tetragonal K2SeI4 (I4/mmm), +3.38% shear, axes [001] and [110]; r2SCAN+SOC; energy relative to the unstrained cell 0.563 meV/atom; shear stress 0.123 GPa
tetragonal PdRuTi4 (P4/mmm), biaxial ε∥ = -3%, (001) plane; MS-PBEl; energy relative to the unstrained cell 23.88 meV/atom; mean in-plane stress, positive in tension -6.558 GPa